## Ce-Sc-In compound CeSc2In3 (P4/mmm, No. 123), in the CeY2In3 lattice
PBEsol+U+SOC results
average DOS within approximately ±0.2 eV of the Fermi level: 1.791 states/eV per atom
maximum local spin moment: 0.754 μB
maximum magnitude of the site-projected orbital moment: 0.571 μB

## Ba2MoAgO6 (barium molybdenum silver oxide) (C2/m, No. 12)
SCAN results
average DOS within approximately ±0.2 eV of the Fermi level: 0.321 states/eV per atom

## Ti-Co-Al compound Ti3Co5Al2 (P4/mmm, No. 123)
GGA-PBEsol results
average DOS within approximately ±0.2 eV of the Fermi level: 0.743 states/eV per atom
degree of spin polarisation around E_F: 13.15 %
maximum local spin moment: 0.874 μB
magnetocrystalline anisotropy energy (positive for an easy axis): -0.002 meV atom⁻¹
magnetocrystalline anisotropy energy density (positive for an easy axis): -0.025 MJ/m³
atomic orbital magnetic moment (most magnetic element): 0.015 μB

## FeInSi2 (iron indium silicide) (Cmcm, No. 63)
r²SCAN results
average DOS within approximately ±0.2 eV of the Fermi level: 0.395 states/eV per atom